Computed values

We ran GLLB-SC on CuPt-ordered GaP0.5As0.5 (+2.25% equibiaxial strain in (0001), other strain components zero) and found that its hole eff. mass (directional harmonic avg.) is 0.126 m0.